zincblende Ga0.75Sc0.25N with 4.17% Lu cation substitution, σ = 0, single SQS configuration, Ga34Sc12Lu2N48 by r2SCAN+rVV10 → mean Bader charge of Ga 1.62 e, mean Bader charge of Sc 1.88 e, mean Bader charge of Lu 1.93 e, mean Bader charge of N -1.70 e
the reaction CH* → C* + H* on Ni/Si-terminated NiSi(111) by harmonic transition-state theory on r2SCAN+rVV10//rev-vdW-DF2 (remark: the same calculation in rev-vdW-DF2 missed its lab check on barriers; the surface itself rearranges) → log10 of the backward rate constant in s⁻¹ (300 °C, per site at unit coverages) -0.4
amorphous Al2O3 with 7.2 OH per nm², reaction O-H* + BCl3 → O-BCl2* + HCl, 1.11 nm² cell by rev-vdW-DF2//r2SCAN+rVV10 (remark: not checked against measurements; one patch of a glass that a learned potential made; other bonds change too; the slab has a lower form) → reaction energy (from the separated reactants to the adsorbed products) -1.50 eV, reaction energy (from the separated reactants to the separated products) -1.03 eV, desorption energy of the gaseous product 0.47 eV
non-polar orthorhombic (Pbcn) HfO2 with Lu on 3.12% of the cation sites and Nb on 3.12% of the cation sites, stress-free, one quasi-random Hf30LuNbO64 cell by HSE06 on r2SCAN+rVV10 geometries (remark: not checked against measurements) → energy relative to the polar Pca21 phase -6.6 meV per formula unit
free-standing (100) slab of monoclinic (P21/c) HfO2 with 6 cation layers, 1 HCl(ads) per side per cell, cell area 27 Å² by PBEsol on r2SCAN+rVV10 geometries (remark: not checked against measurements; sensitive to the arrangement of H) → magnitude of the difference between its faces' vacuum levels 0.01 eV
reaction H2O* + Cl* → HCl* + OH* on the Ru(0001) surface by harmonic transition-state theory on optB88-vdW//rev-vdW-DF2 (remark: the same calculation in rev-vdW-DF2 missed its lab check on barriers; only an estimate, as no saddle converged) → log10 of the forward rate constant in s⁻¹ (200 °C, per site at unit coverages) -0.8, log10 of the forward rate constant in s⁻¹ (300 °C, per site at unit coverages) 1.7, log10 of the forward rate constant in s⁻¹ (400 °C, per site at unit coverages) 3.4, log10 of the backward rate constant in s⁻¹ (300 °C, per site at unit coverages) 12.9
five-coordinate site of α-AlF3(01-12), reaction Al* + 3 F* + pyridine(g) → Al vacancy + AlF3(py)(g) (py = pyridine) at a top Al atom (originally bonded to 5 F), 1.92 nm² supercell by r2SCAN+rVV10 (remark: not checked against measurements) → overall reaction energy per atom removed 3.69 eV
a-SiO2 terminated by OH at an areal density of 4.1 nm⁻², band of the O-H stretch of weakly hydrogen-bonded OH bonded to Si (one mode per cell) at the reacting site after the step O-H* + SiCl4 → O-SiCl3* + HCl, 1.5 nm² surface cell by PBEsol (remark: not checked against measurements; one small patch, and a learned potential made the glass; the product may have lower forms; rough, from few k-points) → infrared intensity (per cell, summed over both in-plane directions) 1000 km/mol
gaseous ZnMe(OSiMe3), name: methyl(trimethylsiloxo)zinc by ωB97M-V//ωB97X-D3(BJ) → change in the cation's energy on relaxing from the neutral's geometry -0.77 eV
Cl-terminated Si(100)-(2×1), one Cl per dimer atom, etch step (*Si)SiCl3 + HCl(g) → *SiH + SiCl4(g) (HCl breaking the last Si-Si back bond; once the site has reacted with 2 HCl), 1.18 nm² supercell by ωB97M-V//r2SCAN+rVV10 (remark: not checked against measurements; includes the strain of a crowded layer; other bonds change too) → reaction energy (from the separated reactants to the separated products) -1.40 eV, reaction energy (from the separated reactants to the adsorbed products, before desorption) -1.86 eV, desorption energy of the gaseous product 0.46 eV
HCOO* → HCO* + O* on Ir(111) by r2SCAN+rVV10//rev-vdW-DF2 (remark: the same calculation in rev-vdW-DF2 missed its lab check) → activation barrier from the adsorbed reactant 1.46 eV
clean molybdenum (110) surface, ordered monolayer of the carboxylic acid C11H5F17O2 (R-COOH → RCOO* + ½ H2, R = 1H,1H,2H,2H-perfluorodecyl), molecular coverage 2.38 nm⁻², 1 per periodic cell by rev-vdW-DF2 (remark: this kind of calculation missed its lab check; a carboxylate has bent over, and binds through its carbon too) → monolayer thickness (from the uncoated surface's top atom to the molecules', not counting H) 11.0 Å